r2SCAN+D3(BJ) predicts that monoclinic MoNbS2Se2 (space group #12) has an electronic DOS in a window of about ±0.4 eV centered on the Fermi energy of 0.508 states/eV per atom.